Simulation summary

[Cu(OH)₃(H₂O)]⁻ in aqueous solution, square planar, doublet / B3LYP-D4/C-PCM with no outer waters / shortest bond length from Cu to hydroxide: 1.918 Å / longest bond length from Cu to hydroxide: 1.943 Å / bond length from Cu to water: 2.138 Å